## MgCd2S3 in No. 8, V_Mg⁰ center (site 2 of 2), 36-atom host supercell, chemical potentials taken from the elemental phases
PBEsol results
remark: doubtful
defect formation enthalpy ΔH_f: 5.8 eV

## Cu2ZnGeS2Te2 in Fmm2, Si substituting for Ge, 1 in 4
BEEF-vdW results
density of states N(E) averaged over approximately E_F ± 0.4 eV: 0.136 states/eV per atom

## TiSi3C4 in Cm, (010) surface, 7.8 Å film
HSE06 results
ionization potential: 5.3 eV

## In2Ga3AsSb4(010) surface in No. 44, film thickness 4.4 Å
r²SCAN+D4 results
remark: doubtful: it includes the strain energy of another functional's geometry
surface formation energy: 0.5 J m⁻²

## Ca2ZnNAs in No. 123
HSE06 results
elastic constant C33: 174.2 GPa
elastic constant C44: 60.32 GPa
Poisson's ratio (Voigt–Reuss–Hill average): 0.200

## GaVO4 in C2/m
r²SCAN+D3(BJ)-ATM results
E_f: -2.3 eV atom⁻¹

## Hf2Si in No. 140
WC results
density of states N(E) averaged over approximately E_F ± 0.4 eV: 0.469 states/eV per atom

## BaCaHf2O6 in No. 44
HSE06 results
calculated max. energy gap near E_F: 5.698 eV
calculated gap between the highest occupied and lowest unoccupied levels: 5.698 eV

## TiGaAl(001) surface in No. 141, film thickness 6.0 Å
LDA results
surface formation energy: 1.9 J m⁻²

## B2 VRu, Pd_V center, 25% Pd doping
EV93 results
density of states N(E) averaged over approximately E_F ± 0.4 eV: 0.975 states/eV per atom

## Cu2Te in No. 12, Bi_Te center, 1 in every 8 substituted
GAM results
density of states N(E) averaged over approximately E_F ± 0.4 eV: 0.249 states/eV per atom

## CaO2 in No. 205
SevenNet-l3i5 (machine-learned potential) results
volume: 14 Å³ per atom